Computed values

Calculations on substitutional Cl on the Se site (site 2 of 3) in Y₆AsSe₅ (C2/m, No. 12) (1 of 15 replaced) with DFT-r2SCAN yield a mean density of states in a window of roughly ±0.4 eV centred on EF of 0.457 states/eV per atom.

Calculations on substitutional Ru on the Ti site in C54 TiSi₂ (Fddd, No. 70) (1 of 12 replaced) with DFT-r2SCAN yield a mean density of states in a window of roughly ±0.4 eV centred on EF of 0.311 states/eV per atom.

Calculations on CoIn6 (P4/mmm) with DFT-r2SCAN yield a mean density of states in a window of roughly ±0.4 eV centred on EF of 0.581 states/eV per atom.

With r2SCAN+rVV10, we obtain for substitutional Mn on the Fe site in BaFe₂C₂ (I4/mmm, No. 139) (1 of 10 replaced) a mean density of states in a window of roughly ±0.4 eV centred on EF of 0.742 states/eV per atom.

Calculations on a neutral Pd-site vacancy (site 3 of 4) in TiMoPd₆ (Pmm2, No. 25) (32 atoms per supercell) with HISS yield a mean density of states in a window of roughly ±0.4 eV centred on EF of 0.455 states/eV per atom.

Calculations on substitutional Ta on the W site in WRh₃ (P6₃/mmc, No. 194) (1 of 6 replaced) with DFT-HSE06 yield a mean density of states in a window of roughly ±0.4 eV centred on EF of 0.520 states/eV per atom.

With DFT-HSE06, we obtain for substitutional N on the O site (site 2 of 3) in Sr₂Cu₃O₅ (Cmmm, No. 65) (1 of 20 replaced) (remark: doubtful: the cell isn't fully relaxed) a mean density of states in a window of roughly ±0.4 eV centred on EF of 0.196 states/eV per atom.

Calculations on a neutral Nb-on-W antisite in Nb₂WSi₃C₆ (P3m1, No. 156) (48 atoms per supercell) with SG4 yield a mean density of states in a window of roughly ±0.4 eV centred on EF of 0.263 states/eV per atom.

Calculations on substitutional Y on the Sr site in SrPdAg₄ (F4̄3m, No. 216) (1 of 4 replaced) with DFT-HSE06 (remark: doubtful: the average over energy may be far from the value at the Fermi level itself, and can even change the other way) yield a mean density of states in a window of roughly ±0.4 eV centred on EF of 0.274 states/eV per atom.

With BEEF-vdW, we obtain for substitutional Te on the Se site (4-fold site) in Rh₄InSe₈ (I4̄m2, No. 119) (1 of 16 replaced) a mean density of states in a window of roughly ±0.4 eV centred on EF of 0.490 states/eV per atom.

Calculations on substitutional Si on the Ge site (5-fold site) in LaRuGe₃ (I4mm, No. 107) (1 of 15 replaced) with r2SCAN+rVV10 yield a mean density of states in a window of roughly ±0.4 eV centred on EF of 0.368 states/eV per atom.

Calculations on a neutral Mn-site vacancy (next to 4 Fe and 8 Ni) in Mn₂Fe₃Ni₃ (P4mm, No. 99) (32 atoms per supercell) with DFT-r2SCAN yield a mean density of states in a window of roughly ±0.4 eV centred on EF of 0.716 states/eV per atom, a spin polarization near EF of -54.46 %, a M_tot per cell of 67.44 μ_B and a highest spin moment of any atom of 3.663 μ_B.

Calculations on substitutional Ta on the Ti site in TiV₅W₂ (I4/mmm, No. 139) (1 of 4 replaced) with DFT-PBEsol yield a mean density of states in a window of roughly ±0.4 eV centred on EF of 1.352 states/eV per atom.

Calculations on La2InGe2 (P4/mbm) with DFT (LDA) yield a mean density of states in a window of roughly ±0.4 eV centred on EF of 0.448 states/eV per atom.

Calculations on substitutional Li on the Ag site (12-fold site) in YAg₈Al₄ (C2/m, No. 12) (1 of 16 replaced) with DFT-PBEsol yield a mean density of states in a window of roughly ±0.4 eV centred on EF of 0.345 states/eV per atom.

Calculations on a neutral Cr-site vacancy in W₃Cr₂N₅ (P6̄m2, No. 187) (40 atoms per supercell) with DFT-PBEsol yield a mean density of states in a window of roughly ±0.4 eV centred on EF of 0.574 states/eV per atom, a M_tot per cell of 0.069 μ_B and a highest spin moment of any atom of 0.512 μ_B.

Calculations on HfIr₂Zn (Fm3̄m, No. 225) with DFT-PBEsol (remark: doubtful) yield a mean density of states in a window of roughly ±0.4 eV centred on EF of 0.169 states/eV per atom.

With r2SCAN+D3(BJ), we obtain for substitutional As on the S site (site 3 of 5) in Hf₃S₅Te (P3m1, No. 156) (1 of 20 replaced) a mean density of states in a window of roughly ±0.4 eV centred on EF of 0.175 states/eV per atom.

With DFT-r2SCAN, we obtain for substitutional Re on the In site in InBi (P4/nmm, No. 129) (x_Re = 25%) a mean density of states in a window of roughly ±0.4 eV centred on EF of 0.631 states/eV per atom.

Calculations on TiMnCrO₆ (P312, No. 149) with DFT-PBEsol (remark: not the ground state) yield a mean density of states in a window of roughly ±0.4 eV centred on EF of 0.360 states/eV per atom, a spin polarization near EF of 84.87 %, a highest spin moment of any atom of 2.633 μ_B and a mixing energy relative to TiMn₂O₆ and TiCr₂O₆ in the P3̄1m structure of 15.73 meV per atom.

With WC, we obtain for AlB2-type TaB₂ a mean density of states in a window of roughly ±0.4 eV centred on EF of 0.322 states/eV per atom.

Calculations on substitutional Ge on the Sn site (next to 4 Sn) in ordered Si₀.₅Sn₀.₅ (I4̄m2, No. 119) (x_Ge = 20%) with rVV10 yield a mean density of states in a window of roughly ±0.4 eV centred on EF of 0.058 states/eV per atom.

With DFT-r2SCAN, we obtain for La₂Ni₃IrGe₄ (P4mm, No. 99) a mean density of states in a window of roughly ±0.4 eV centred on EF of 0.637 states/eV per atom.

With DFT-HSE06, we obtain for a neutral Ge-site vacancy in Mn₂Ni₃Ge (R3̄m, No. 166) (24 atoms per supercell) a mean density of states in a window of roughly ±0.4 eV centred on EF of 0.289 states/eV per atom, a spin polarization near EF of -19.18 %, a M_tot per cell of 41.15 μ_B and a highest spin moment of any atom of 4.269 μ_B.

Calculations on Ag substituting for In in ZnIn2 (Fm-3m) (1 in 16) with r2SCAN+SOC (remark: doubtful) yield a mean density of states in a window of roughly ±0.4 eV centred on EF of 0.354 states/eV per atom.

Calculations on a neutral S-site vacancy (site 2 of 3) in TaMoS₃Te (Imm2, No. 44) (24 atoms per supercell) with HISS (remark: doubtful: the cells may differ in a second way, such as a distortion that only some of them made, so their differences needn't come from the stated change) yield a mean density of states in a window of roughly ±0.4 eV centred on EF of 0.270 states/eV per atom.

Calculations on substitutional Au on the Co site in Co₂NiAg (I4/mmm, No. 139) (1 of 18 replaced) with DFT-PBEsol yield a mean density of states in a window of roughly ±0.4 eV centred on EF of 1.249 states/eV per atom, a spin polarization near EF of -73.50 %, a M_tot per cell of 34.03 μ_B and a highest spin moment of any atom of 1.761 μ_B.

Calculations on a neutral Pt-on-In antisite in Pt₆AgIn (P4/mmm, No. 123) (32 atoms per supercell) with DFT-HSE06 yield a mean density of states in a window of roughly ±0.4 eV centred on EF of 0.691 states/eV per atom.

With DFT-PBEsol, we obtain for Ga substituting for Ge (9-fold site) in Y5Ge6 (Cmmm) (16.7% Ga) a mean density of states in a window of roughly ±0.4 eV centred on EF of 0.502 states/eV per atom.

Calculations on YScIr (Pnma) with DFT-r2SCAN yield a mean density of states in a window of roughly ±0.4 eV centred on EF of 0.813 states/eV per atom.

With DFT-HSE06, we obtain for a neutral Ta-site vacancy (next to 10 Ir and 2 Ta) in Ta₃Ir₅ (Cmmm, No. 65) (32 atoms per supercell) a mean density of states in a window of roughly ±0.4 eV centred on EF of 0.417 states/eV per atom.

With optB88-vdW, we obtain for Ti12NiAl3 (P4/mmm) a mean density of states in a window of roughly ±0.4 eV centred on EF of 1.265 states/eV per atom.